Crystal, System, Theory, Remark, Result
a-SiO₂ (4.1 F/nm²), "etch step (*O)SiF3 + CH3F(g) → *OCH3 + SiF4(g) (CH3F breaking the last Si-O back bond; once the site has reacted with 1 HF), reacting Si initially has nearest neighbors F at 1.56, 1.57 and 1.57 Å and O at 1.61 Å and loses its bond to the one at 1.61 Å, 1.45 nm² cell", HSE06-D3(BJ)//r²SCAN+rVV10, "one edge is a state of the slab's back; one patch of a glass that a learned potential made; one site of one small amorphous model; the surface is metastable, as it has a lower form", "computed thin-slab bandgap (before the etch step, surface states included) 7.63 eV; vacuum-aligned HOMO level of the starting slab -9.85 eV; slab LUMO energy vs. vacuum before the reaction step -2.22 eV; computed E_gap (thin slab, incl. surface states, TS) 4.80 eV; computed thin-slab band gap including surface states after the reaction step and removal of any gaseous product 6.97 eV; vacuum-referenced energy of the slab's highest occupied state after reaction and desorption of any volatile product -9.02 eV"
β-Si₃N₄(0001) with a mixed termination of 6.0 OH nm⁻² and 6.0 NH nm⁻², "etch step (*N)2SiF2 + H2O(g) → (*N)SiF2(OH) + *NH (H2O breaking the Si-N back bond; once the site has reacted with 1 HF; the site also has a dative bond to *NH2), computational cell spanning 1.50 nm² in the surface plane", HSE06-D3(BJ)//r²SCAN+rVV10, "one edge is a state of the slab's back; the surface is metastable, as it has a lower form", "computed thin-slab bandgap (before the etch step, surface states included) 5.02 eV; vacuum-aligned HOMO level of the starting slab -7.04 eV; slab LUMO energy vs. vacuum before the reaction step -2.02 eV; computed electronic band gap of the product-adsorbed thin slab, with surface states included 5.01 eV"
H-Si(111) surface with each top Si atom singly terminated, "etch step (*Si)GeHCl2 + HCl(g) → *SiH + GeHCl3(g) (HCl breaking the last Ge-Si back bond), computational cell spanning 1.15 nm² in the surface plane", HSE06-D3(BJ)//r²SCAN+rVV10, "its k-points omit Γ, so the gap may be too wide", "computed thin-slab bandgap (before the etch step, surface states included) 1.85 eV; vacuum-aligned HOMO level of the starting slab -5.78 eV; slab LUMO energy vs. vacuum before the reaction step -3.93 eV; computed E_gap (thin slab, incl. surface states, TS) 1.83 eV; computed thin-slab band gap including surface states after the reaction step and removal of any gaseous product 1.85 eV; vacuum-referenced energy of the slab's highest occupied state after reaction and desorption of any volatile product -5.27 eV"